PBEsol run on Al4SiC4 [P63mc], element: Si (remark: with PBEsol standing in) finished: maximum span Ω of the ²⁹Si magnetic shielding tensor = 3 ppm